Simulation summary

formula  symmetry  functional  remark  result
Zr$_{2}$C  P-3m1  PET-MAD-S 1.6 (machine-learned potential)  -  Voigt–Reuss–Hill shear modulus 66.05 GPa; E$_{VRH}$ 163.7 GPa; c$_{11}$ 239.6 GPa; c$_{12}$ 51.24 GPa; c$_{13}$ 44.26 GPa; c$_{33}$ 190.6 GPa
Zn$_{2}$MoO$_{4}$  C2/c  MACE-MPA-0 (machine-learned potential)  -  Voigt–Reuss–Hill shear modulus 28.28 GPa; E$_{VRH}$ 72.96 GPa; Poisson's ratio (Hill) 0.290; isotropic aggregate V$_{P}$ 4.487 km/s; polycrystalline shear wave velocity 2.441 km/s; θ$_{D}$ from the mean sound velocity 332.2 K
Ti$_{5}$Cu$_{3}$Al$_{2}$  P3m1  PET-OMat-S (machine-learned potential)  -  Voigt–Reuss–Hill shear modulus 22.12 GPa; E$_{VRH}$ 61.73 GPa; c$_{11}$ 107.8 GPa; c$_{12}$ 81.28 GPa; c$_{13}$ 90.52 GPa; c$_{33}$ 184.0 GPa
ScFe$_{2}$CoC  P4/mmm  PBEsol  doubtful: the cell is unstable against strain in DFT  Voigt–Reuss–Hill shear modulus 131.1 GPa; E$_{VRH}$ 324.8 GPa; c$_{11}$ 475.2 GPa; c$_{12}$ 112.8 GPa; c$_{13}$ 89.78 GPa; c$_{33}$ 351.9 GPa
Sc4NiPt2Au  R-3m  PET-OMat-S (machine-learned potential)  -  Voigt–Reuss–Hill shear modulus 37.52 GPa; E$_{VRH}$ 101.6 GPa; c$_{11}$ 178.3 GPa; c$_{12}$ 95.03 GPa; c$_{13}$ 84.43 GPa; c$_{33}$ 163.8 GPa
BiPTe$_{3}$  R3m  PET-OMAD-S+D3(BJ) (machine-learned potential)  -  Voigt–Reuss–Hill shear modulus 22.89 GPa; E$_{VRH}$ 60.61 GPa; c$_{11}$ 85.62 GPa; c$_{12}$ 30.80 GPa; c$_{13}$ 52.31 GPa; c$_{33}$ 76.37 GPa
MgIn2HfO6  R-3  r²SCAN  doubtful: the cells may differ in a second way, such as a distortion that only some of them made, so their differences needn't come from the stated change  Voigt–Reuss–Hill shear modulus 77.77 GPa; E$_{VRH}$ 197.6 GPa; c$_{11}$ 274.6 GPa; c$_{12}$ 115.1 GPa; c$_{13}$ 76.49 GPa; c$_{33}$ 220.6 GPa
AgGa2S3Cl  Cm  r²SCAN  -  Voigt–Reuss–Hill shear modulus 16.24 GPa; E$_{VRH}$ 42.05 GPa; Poisson's ratio (Hill) 0.294; isotropic aggregate V$_{P}$ 3.810 km/s; polycrystalline shear wave velocity 2.056 km/s
Co$_{2}$C  Pbcn  SevenNet-l3i5 (machine-learned potential)  -  Voigt–Reuss–Hill shear modulus 45.94 GPa; E$_{VRH}$ 129.8 GPa; Poisson's ratio (Hill) 0.413; isotropic aggregate V$_{P}$ 6.310 km/s; polycrystalline shear wave velocity 2.429 km/s; θ$_{D}$ from the mean sound velocity 390.9 K
BaSn3O4  P-62c  MACE-MPA-0 (machine-learned potential)  -  Voigt–Reuss–Hill shear modulus 18.64 GPa; E$_{VRH}$ 48.44 GPa; c$_{11}$ 51.61 GPa; c$_{12}$ 34.76 GPa; c$_{13}$ 22.00 GPa; c$_{33}$ 111.2 GPa
Na$_{2}$LaBiSe$_{4}$  P2/m  PBEsol  -  Voigt–Reuss–Hill shear modulus 21.16 GPa; E$_{VRH}$ 53.24 GPa; Poisson's ratio (Hill) 0.258; isotropic aggregate V$_{P}$ 3.453 km/s; polycrystalline shear wave velocity 1.971 km/s
ErFeGa$_{5}$  P4/mmm  PET-OMat-S (machine-learned potential)  -  Voigt–Reuss–Hill shear modulus 53.44 GPa; E$_{VRH}$ 132.6 GPa; c$_{11}$ 156.2 GPa; c$_{12}$ 37.49 GPa; c$_{13}$ 54.11 GPa; c$_{33}$ 163.5 GPa
Rh$_{4}$Au$_{2}$Ni$_{5}$  P-1  MACE-MPA-0 (machine-learned potential)  -  Voigt–Reuss–Hill shear modulus 71.06 GPa; E$_{VRH}$ 189.6 GPa; Poisson's ratio (Hill) 0.334; isotropic aggregate V$_{P}$ 4.821 km/s; polycrystalline shear wave velocity 2.407 km/s; θ$_{D}$ from the mean sound velocity 337.4 K
B$_{4}$SbAs$_{3}$  P-43m  r²SCAN  -  Voigt–Reuss–Hill shear modulus 120.5 GPa; E$_{VRH}$ 275.9 GPa; c$_{11}$ 258.7 GPa; c$_{12}$ 64.78 GPa; c$_{44}$ 139.3 GPa
MnFe  Cmmm  MEAM (force field)  -  Voigt–Reuss–Hill shear modulus 44.05 GPa; E$_{VRH}$ 120.1 GPa; Poisson's ratio (Hill) 0.363; isotropic aggregate V$_{P}$ 5.194 km/s; polycrystalline shear wave velocity 2.409 km/s; θ$_{D}$ from the mean sound velocity 351.7 K
ZrVNi2Si4  P4mm  PET-OMat-S (machine-learned potential)  -  Voigt–Reuss–Hill shear modulus 87.17 GPa; E$_{VRH}$ 218.0 GPa; c$_{11}$ 245.8 GPa; c$_{12}$ 119.2 GPa; c$_{13}$ 99.71 GPa; c$_{33}$ 194.0 GPa